Calculated properties

1. Al3GaP4S12Se4 (P1): r²SCAN mean atomic volume 23.7 Å^3/atom
2. BaSr2Ti3O9 (P-3m1), uniaxial [11-20] strain of +0.8%: SevenNet-0 (machine-learned potential) total energy per atom referenced to zero strain 0.616 meV/atom, uniaxial stress (+ tensile, − compressive) 1.968 GPa
3. Cd2Ta2O7 (C2/m): HSE calculated direct gap E_g,dir 5.024 eV
4. Sc3Mn2Ag (P4/mmm): PET-OMat-S (machine-learned potential) (remark: without LO-TO splitting) top zone-centre optical mode 222 1/cm